Computed values

SnPbO2 (space group P4mm), two-dimensional (2D) nanosheet, layer count 5 by LDA (remark: doubtful) => workfunction 5.35 eV
YPtSb (yttrium platinum antimonide) (space group F-43m), (110) surface, 9.2 Å slab by r2SCAN => workfunction 3.55 eV